Calculated properties

near-interfacial V_In defect containing 2 added H atoms, a-HfO2 on a-In2O3, a-In2O3 side of interface 1, d = 3.0 Å by r2SCAN (remark: one site in one model; shallow levels aren't counted; includes a wider rearrangement of the stack) -> stable charge with the Fermi level at the VBM of amorphous In2O3 5 e, stable charge with the Fermi level at the CBM of amorphous In2O3 -1 e